Calculated properties

Crystal  Space group  System  Theory  Energy relative to the unstrained cell [meV/atom]  Mean in-plane stress, positive in tension [GPa]
GaP  R-3m  under biaxial strain of +1.2% in the (0001) plane  GGA-PBEsol  3.175  2.167
Sr2NbTiO6  P4/mmm  -1% biaxial strain in the (001) plane  PET-OMat-S (machine-learned potential)  2.921  -3.690